## Σ5(210) GB in Mo with S substituted at the compressed site
r2SCAN meta-GGA results
segregation energy per defect: -2.71 eV
grain boundary formation energy: 0.294 J/m2
GB excess volume: 0.935 Å
specific resistance: 1.265 fΩ m²

## Ru (20$\bar{2}$3) GB with C_i (site 2) + S_i (site 3) + S_Ru (tight site)
r2SCAN (relaxing) results
segregation energy per defect: -1.16 eV
GB excess volume: 1.19 Å
specific resistance: 1.226 fΩ m²